When a Zr atom (in C11H24N3Zr; bonded to 3 N and 5 C, and to O of the surface) of reacted ZrCp(NMe2)3 (turned into C11H24N3Zr (with H from the slab, on O)) on (101)-oriented α-cristobalite SiO2 with a single-silanol surface concentration of 4.9 × 10¹⁴ cm⁻² (areal coverage of 0.61 per square nanometer) is calculated with HSE06 ΔSCF on r2SCAN+rVV10 geometries (remark: its lab check passed, but had no case like this; its calibration, in a metal, may not carry over; other products may be lower; less sure for a transition metal in a compound), the binding energy Eb of the zirconium 3d5/2 level with respect to the vacuum level of the surface without adsorbates (calibrated to one measured line) is 186.41 eV.
We ran HSE06 ΔSCF on r2SCAN+rVV10 geometries on a surface Zr atom (bonded to 6 O, and to Cl of the adsorbate; 1.3 Å below the adsorbate-free surface's top heavy atom; one of 3 alike) beside reacted SiH2Cl2 (split into ClH2Si (on O and Zr) and Cl (on Zr)) on pristine (-111) facet of m-ZrO2 (areal coverage of 0.75 per square nanometer) (remark: its lab check passed, but had no case like this; its calibration, in a metal, may not carry over; other products may be lower; less sure for a transition metal in a compound) and found that its binding energy Eb of the zirconium 3d5/2 level with respect to the vacuum level of the surface without adsorbates (calibrated to one measured line) is 186.83 eV.
We ran r2SCAN ΔSCF on r2SCAN+rVV10 geometries on a Zr atom (bonded to 4 Cl, and to 2 N of the surface) of intact adsorbed ZrCl4 on amorphous Si3N4 with 4.3 NH2 and 4.3 NH per nm² (coverage 0.86 per nm²) (remark: its lab check passed, but had no case like this; one small patch, and a learned potential made the glass; the surface is metastable, as it has a lower form; its calibration, in a metal, may not carry over; less sure, as electrons probably drifted into a level that the hole pulls down; less sure for a transition metal in a compound) and found that its binding energy Eb of the zirconium 3d5/2 level with respect to the vacuum level of the surface without adsorbates (calibrated to one measured line) is 186.22 eV.
We ran PBEsol ΔSCF on r2SCAN+rVV10 geometries on a Zr atom (in C11H24N3Zr, which has no bond to the surface; bonded to 3 N and 5 C) of reacted ZrCp(NMe2)3 (turned into C11H24N3Zr (with H from the slab, with no bond to the surface)) on Ru(0001) fully covered with fcc-site H (areal coverage of 0.99 per square nanometer) (remark: its lab check passed, but had no case like this; its calibration, in a metal, may not carry over; other products may be lower; a charge-transfer final state, so the main line may lie higher; less sure for a transition metal in a compound) and found that its Zr 3d5/2 core-level binding energy relative to EF (calibrated against one experimental peak) is 180.97 eV.
When a Zr atom (bonded to 4 Br, and to 3 O of the surface) of intact adsorbed ZrBr4 on α-Al2O3 (0001) (hydroxylated, bridging OH: 15.3 nm⁻²) (areal coverage of 0.73 per square nanometer) is calculated with HSE06 ΔSCF on r2SCAN+rVV10 geometries (remark: its lab check passed, but had no case like this; its calibration, in a metal, may not carry over; less sure for a transition metal in a compound), the binding energy Eb of the zirconium 3d5/2 level with respect to the vacuum level of the surface without adsorbates (calibrated to one measured line) is 186.34 eV.
We ran HSE06 ΔSCF on r2SCAN+rVV10 geometries on a Zr atom (bonded to 3 N and 5 C, and to O of the surface) of intact adsorbed ZrCp(NMe2)3 on amorphous HfO2 with 6.7 OH per nm² (coverage 0.84 per nm²) (remark: its lab check passed, but had no case like this; one small patch, and a learned potential made the glass; its calibration, in a metal, may not carry over; a bond of the surface opens; less sure for a transition metal in a compound) and found that its binding energy Eb of the zirconium 3d5/2 level with respect to the vacuum level of the surface without adsorbates (calibrated to one measured line) is 185.29 eV.
When a Zr atom (bonded to 3 N and 5 C) of intact adsorbed ZrCp(NMe2)3 on adsorbate-free (111) surface of CoSi2 with Si/Co/Si as its top three atomic layers (areal coverage of 0.91 per square nanometer) is calculated with r2SCAN ΔSCF on r2SCAN+rVV10 geometries (remark: its lab check passed, but had no case like this; its calibration, in a metal, may not carry over; less sure for a transition metal in a compound), the Zr 3d5/2 core-level binding energy relative to EF (calibrated against one experimental peak) is 181.06 eV.